At the PET-MAD-S 1.6 (machine-learned potential) level, Ru2Pb3 in P-4c2 shows a ΔH_f of 0.27 eV per atom.
According to LDA, a 2D sheet of SnO has an a of 3.739 angstrom, an average nearest-neighbor distance ⟨d_NN⟩ of 2.205 angstrom and a z_max − z_min of the atomic positions of 2.340 angstrom.
At the WC level, CaCuOSe in Cmcm shows a ΔH_f of -1.44 eV per atom.
At the SevenNet-0+D3(BJ) (machine-learned potential) level, ordered HgCl0.5I0.5 in I4mm (+3% uniaxial strain along [110], other dimensions held) shows a strain energy of 2.178 meV per atom and a σ (uniaxial, tension positive) of 0.681 GPa.
According to LDA, ordered Si0.25Ge0.75 in P-4m2 (remark: without LO-TO splitting) has a highest phonon wavenumber at q = 0 (without LO–TO splitting) of 404 cm⁻¹.
At the PBEsol level, ordered Si0.5Ge0.2Sn0.3 in Cm (+2% biaxial strain in the (001) plane) shows an a of 21.84 angstrom, a unit-cell parameter b of 4.160 angstrom, a unit-cell edge length c of 5.669 angstrom, a volumetric mass density of 4.297 g/cc, an average nearest-neighbor distance ⟨d_NN⟩ of 2.468 angstrom and a shortest Sn–neighbor distance in the first coordination shell of 2.575 angstrom.
According to PET-OMat-S (machine-learned potential), Mg3Se2S in Cmc21 (+1% biaxial strain in the (010) plane) has a V/N of 25.8 Å3/atom.
According to rVV10, Mn3BN3 in P4/mmm has a ΔH_f of -0.10 eV per atom.